First-principles data

missing O atom near the interface of amorphous ZrO2 with amorphous Al2O3, distance to interface 1 = 0.1 Å, in a-Al2O3, nearest neighbors 1 × Al, 2 × Zr; TASK (remark: one site in one model; a metastable level in HSE06; the glass itself may hold the carrier; a nearby site is lower; a lower state of another sort isn't counted; the same calculation in HSE06 missed its lab check); Fermi level above the amorphous ZrO2 VBM at which charge states 0 and -1 have equal formation energy 4.07 eV